PBE0 run on C18H16Cl2N4O2Te2 (P-1) finished: calculated minimum direct energy gap = 3.131 eV
HSE06 run on Ge1 S1 Sb4 Te6 (P-3m1) finished: calculated minimum direct energy gap = 0.486 eV